Simulation summary

transition-state theory on r2SCAN+rVV10 gives the reaction TiBr4 → TiBr3* + Br* at a full inhibitor layer of butanethiol (bound by BuSH → C4H9S* + ½ H2; 5.6 per nm²), less one molecule per cell, on pristine TiN(100) (1.78 nm² surface unit cell, gas-phase pressure of 10 Pa) (remark: not checked against measurements; an unconfirmed saddle; other bonds change too; the inhibitors move aside, over an unknown barrier; the product can fall back, so it assumes a further step that takes 1 s; the reference layer relaxed to a lower form; with estimated vibrations) a log10 of the net rate per site in s⁻¹, ignoring competing reactions (250 °C) of -7.2, a log10 of the net rate per site in s⁻¹, ignoring competing reactions (400 °C) of -8.5 and a log10 of the net rate per site in s⁻¹, ignoring competing reactions (550 °C) of -9.3. rev-vdW-DF2//r2SCAN+rVV10 predicts that the reaction [C6H6N]* + GaCl3 → Cl* + [C6H6N]GaCl2 at a full inhibitor layer of aniline (bound by aniline + OH* → C6H6N* + H2O; 4.2 per nm²) on amorphous HfO2 surface with an OH density of 6.7 nm⁻² (lateral cell area: 1.19 nm²) (remark: not checked against measurements; in the adsorbed product the ligand only bridges to the surface; one patch of a glass that a learned potential made) has a reaction energy (from the separated reactants to the adsorbed products) of -1.07 eV. transition-state theory on rev-vdW-DF2//r2SCAN+rVV10 gives MoCl5 adsorbed on Cl-covered α-cristobalite SiO2(101) (Cl coverage 4.9 nm⁻²) (1.63 nm² surface unit cell, gas-phase pressure of 10 Pa) (remark: not checked against measurements) a log10 of the equilibrium fractional coverage by the intact molecule, ignoring reactions (250 °C) of -10.9.